Calculated properties

At the r2SCAN+rVV10 level, Rb3Ce2TbS6 in C2/m (remark: 4f levels left out) shows an energy above hull of 3 meV/atom, a density of 4.27 g/cm³ and a net moment without the 4f moments of Tb of 2 μB per formula unit.
According to r²SCAN, Zr2Ni9Zn in P4/mmm has a nearest neighbours (Ni–Ni) of 2.48 Å, a nearest neighbours (Ni–Zn) of 2.48 Å and a nearest neighbours (Zr–Ni) of 2.60 Å.